Simulation summary

crystal & space group & functional & remark & formation energy from the elements [eV per atom] \\
\hline
Rb2K2BeAsP & R3m & GGA-PBEsol & - & -0.4 \\
RbTl2InBr4 & P2/m & PET-MAD-S 1.6 (machine-learned potential) & - & -1.3 \\
Sn2AlTaO6 & R-3 & rMS-RPBEl & - & -1.9 \\
Ba6MoWO12 & R-3 & r²SCAN & - & -2.8 \\
chalcopyrite MgSiSb$_2$ & - & SevenNet-l3i5 (machine-learned potential) & - & 0.0 \\
CuAu2In4 & R-3m & r²SCAN & - & -0.2 \\
C6 Nb1 Zr5 & P$\bar{3}$m1 & r²SCAN & - & -1.0 \\
Be3 Mg2 S4 Se1 & Imm2 & GGA-PBEsol & - & -1.1 \\
Pb1 Ti5 & Cmmm & r2SCAN+SOC & - & -0.1 \\
Au2 Ca1 Sn2 & P2$_1$/m & BEEF-vdW & - & -0.4 \\
Hf2 S5 Sn1 Te1 & P1 & SOGGA & doubtful: it includes the strain energy of another functional's geometry & -1.0 \\
Hg1 S2 Sn1 & P$\bar{3}$m1 & HSE & doubtful: it includes the strain energy of another functional's geometry & -0.3 \\
Al1 Mo1 Ti2 & P4$_2$/mmc & GGA-PBEsol & - & -0.2 \\
Tl2AsF5 & I4mm & PET-MAD-S 1.6 (machine-learned potential) & - & -2.1 \\
Mo2 Ta1 & Cmmm & r²SCAN & - & -0.2 \\
Ca4 Cd1 Si4 Zn3 & Imm2 & GGA-PBEsol & - & -0.4 \\